First-principles data

| compound | symmetry | case | functional | remark | result | experiment |
|---|---|---|---|---|---|---|
| fergusonite LaNbO4 | C2/c | -2% biaxial strain in the (010) plane | DFT (PBEsol) | - | lowest optical phonon at the zone centre (negative if imaginary) 111.6 cm⁻¹; mean electronic relative permittivity 4.963; long-wavelength refractive index (mean over directions) 2.228 | unstrained LaNbO4 (C2/c): refractive index 2.2 (at 589 nm, greatest principal value) |
| BeZnSn2N4 | I-4 | - | HSE06 hybrid DFT | - | theoretical smallest direct gap 1.714 eV | - |
| Mg2HgZnSeTe3 | Cm | - | r²SCAN+rVV10+SOC | - | electron effective mass 0.09 electron masses | - |
| Zn4PbGeO8 | F-43m | - | PET-MAD-S 1.6 (machine-learned potential) | - | bulk modulus 163 GPa | - |
| SiGe | Fmmm | 1 GPa | r2SCAN meta-GGA | - | lowest optical phonon at the zone centre (negative if imaginary) 112.9 cm⁻¹ | - |
| Ta3NbW4 | Cmmm | - | PET-MAD-S 1.6 (machine-learned potential) | - | bulk modulus 178 GPa | - |
| 4H-germanium | - | under uniaxial strain of -1.6% in the [11-20] direction | GFN1-xTB (tight binding) | - | lowest optical phonon at the zone centre (negative if imaginary) 40.98 cm⁻¹ | - |
| Ca4TaNbP6 | C2 | - | DFT-LDA | - | density of states within about 0.4 eV of the Fermi level 0.185 states/eV per atom | - |
| BaAu2Sn2 | I4/mmm | - | optB88-vdW | - | density of states within about 0.2 eV of the Fermi level 0.479 states/eV per atom | - |
| YTiZr | P3m1 | - | SevenNet-l3i5 (machine-learned potential) | - | formation energy 0.17 eV per atom | - |
| Ag5Cu | Pmmm | - | EAM (force field) | - | lowest optical phonon at the zone centre (negative if imaginary) 47.59 cm⁻¹ | - |
| MnAu5 | P-62m | 9 GPa | r2SCAN meta-GGA | - | density of states within about 0.2 eV of the Fermi level 0.338 states/eV per atom; spin polarisation near the Fermi level -22.30 %; largest spin moment on one atom 4.343 μB | - |
| Zr5TiSn2 | I4/mmm | - | DFT (PBEsol) | - | volume 20.8 Å³ per atom | - |
| D022 tantalum trialuminide | I4/mmm | strained +1.5% in shear between [100] and [001] | HSE06 hybrid DFT | - | theoretical band gap 0.00 eV | unstrained TaAl3 (I4/mmm): band gap 0 eV (metallic, no gap) |
| CsRbO2Cl | Cm | - | HSEsol+SOC | - | density of states within about 0.2 eV of the Fermi level 0.848 states/eV per atom | - |
| Hf4AuSnN2 | P-6m2 | - | DFT-LDA | - | density of states within about 0.2 eV of the Fermi level 0.380 states/eV per atom | - |
| Zr6ScGa2P3 | C2/m | - | HSE06 hybrid DFT | - | bulk modulus 98 GPa | - |
| Cu4Hg2SiGeS8 | Pm | under uniaxial strain of -1% in the [100] direction | HSE06 hybrid DFT | - | theoretical smallest direct gap 1.477 eV; energy relative to the unstrained cell 0.730 meV/atom; uniaxial stress, positive in tension -1.180 GPa | - |
| Cs2NaInI4 | P2/m | - | r2SCAN meta-GGA | - | volume 47.9 Å³ per atom | - |
| BaCa4Bi2O2 | Pmm2 | - | HISS+SOC | doubtful: the cell and its end members may not have kept one structure | energy of mixing from Ba5Bi2O2 and Ca5Bi2O2 in the P4/mmm structure 51.19 meV/atom | - |
| In2Al2P3As | R3m | +3% biaxial strain in the (0001) plane | HSE06 hybrid DFT | - | lowest optical phonon at the zone centre (negative if imaginary) 45.60 cm⁻¹ | - |
| CsYSTe | R3m | - | PET-OMat-S (machine-learned potential) | - | bulk modulus 33 GPa | - |
| Au3In | Pm-3m | at the lattice parameters of Pd3In | M06-SX | - | density of states within about 0.2 eV of the Fermi level 0.214 states/eV per atom; mean Fermi velocity 16.82 10⁵ m/s | - |
| Cs2ThBr2Cl3I | Fmm2 | - | r2SCAN meta-GGA | - | formation energy -2.28 eV per atom | - |